Calculated properties

Formula & Space group & Case & Theory & Remark & Result \\
\hline
Mg2V3O8 & P63mc & - & DFT-r2SCAN & doubtful: the cells may differ in a second way, such as a distortion that only some of them made, so their differences needn't come from the stated change & lowest optical phonon frequency at Γ (imaginary shown as negative) -182.3 cm⁻¹ \\
MgCd$_{2}$Zn$_{2}$S$_{5}$ & Imm2, orthorhombic & +1% biaxial strain in the (001) plane & DFT-HSE06 & - & lowest optical phonon frequency at Γ (imaginary shown as negative) 48.16 cm⁻¹ \\
PtI$_{2}$Br$_{2}$ & P2/m, monoclinic & - & rVV10 & - & lowest optical phonon frequency at Γ (imaginary shown as negative) 42.12 cm⁻¹ \\
Ti$_{2}$PdSi$_{2}$ & P4/mbm, tetragonal & - & DFT-PBEsol & - & lowest optical phonon frequency at Γ (imaginary shown as negative) 111.1 cm⁻¹ \\
Ta2WO8 & Cm & - & SevenNet-0 (machine-learned potential) & doubtful & lowest optical phonon frequency at Γ (imaginary shown as negative) -27.37 cm⁻¹ \\
MgZrN$_{2}$ & R$\bar{3}$m, rhombohedral & -3% biaxial strain in the (0001) plane & DFT-r2SCAN & - & lowest optical phonon frequency at Γ (imaginary shown as negative) 174.4 cm⁻¹; lattice thermal conductivity (κ$_{xx}$ + κ$_{yy}$ + κ$_{zz}$)/3 at 300 K 26.15 W m-1 K-1; lattice thermal conductivity perpendicular to the c axis at 300 K 30.54 W m-1 K-1; isotropic average of the lattice thermal conductivity tensor at 300 K in the absence of isotopic disorder 27.62 W m-1 K-1 \\
linzhiite (FeSi$_{2}$) & - & -1.6% biaxial strain in the (001) plane & HISS & - & lowest optical phonon frequency at Γ (imaginary shown as negative) 249.9 cm⁻¹ \\
GeF3 & Fm-3m & - & DFT-r2SCAN & - & lowest optical phonon frequency at Γ (imaginary shown as negative) -50.62 cm⁻¹; orientationally averaged electronic relative permittivity ε$_{r}$,∞ 2.397; long-wavelength index of refraction (isotropic average) 1.548; optical anisotropy Δn (n$_{e}$ − n$_{o}$) 0.000 \\
CdBeZn2O4 & I-42m & - & DFT-HSE06 & - & lowest optical phonon frequency at Γ (imaginary shown as negative) 126.6 cm⁻¹ \\
kesterite CdAg$_{2}$SnS$_{4}$ & - & - & DFT-r2SCAN & - & lowest optical phonon frequency at Γ (imaginary shown as negative) 28.59 cm⁻¹ \\
BaPt & P6$_{3}$/mmc, hexagonal & - & DFT-HSE06 & - & lowest optical phonon frequency at Γ (imaginary shown as negative) 55.30 cm⁻¹ \\
TiTaW$_{4}$ & Cmmm, orthorhombic & - & DFT-HSE06 & - & lowest optical phonon frequency at Γ (imaginary shown as negative) 147.0 cm⁻¹ \\
V4Ni & C2/m & +1.5% biaxial strain in the (001) plane & MEAM (force field) & - & lowest optical phonon frequency at Γ (imaginary shown as negative) 147.0 cm⁻¹ \\
beta-cristobalite SiO$_{2}$ & I$\bar{4}$2d, tetragonal & +3% uniaxial strain along [100] & DFT-PBEsol & - & lowest optical phonon frequency at Γ (imaginary shown as negative) 98.89 cm⁻¹ \\
In$_{3}$GaSe$_{3}$S & Cm, monoclinic & +1.5% uniaxial strain along [001] & r²SCAN+D3(BJ) & - & lowest optical phonon frequency at Γ (imaginary shown as negative) 44.24 cm⁻¹ \\
Ag4CuNCl2 & Immm & - & DFT-PBEsol & - & lowest optical phonon frequency at Γ (imaginary shown as negative) -62.36 cm⁻¹ \\
chalcostibite CuSbS$_{2}$ & - & - & SevenNet-0+D3(BJ) (machine-learned potential) & - & lowest optical phonon frequency at Γ (imaginary shown as negative) 27.25 cm⁻¹ \\
Zn$_{5}$Cu$_{4}$ & I4/mmm, tetragonal & - & DFT-r2SCAN & - & lowest optical phonon frequency at Γ (imaginary shown as negative) 90.65 cm⁻¹ \\
SnTaNbO$_{6}$ & Cm, monoclinic & +1% biaxial strain in the (001) plane & DFT-PBEsol & - & lowest optical phonon frequency at Γ (imaginary shown as negative) -75.14 cm⁻¹ \\
FePd5 & P-62m & - & DFT-HSE06 & - & lowest optical phonon frequency at Γ (imaginary shown as negative) 93.05 cm⁻¹ \\
B20 RuGe & - & -3% uniaxial strain along [001] & WC & - & lowest optical phonon frequency at Γ (imaginary shown as negative) 109.7 cm⁻¹ \\
InAu$_{2}$Al & P4/mmm, tetragonal & - & PET-OMat-S (machine-learned potential) & - & lowest optical phonon frequency at Γ (imaginary shown as negative) 27.80 cm⁻¹ \\
Au$_{8}$Sn & I4/mmm, tetragonal & - & DFT-r2SCAN & - & lowest optical phonon frequency at Γ (imaginary shown as negative) 34.84 cm⁻¹ \\
Ti$_{3}$Mo$_{2}$Pt & P4/mmm, tetragonal & at 4 GPa & DFT-r2SCAN & - & lowest optical phonon frequency at Γ (imaginary shown as negative) 67.66 cm⁻¹ \\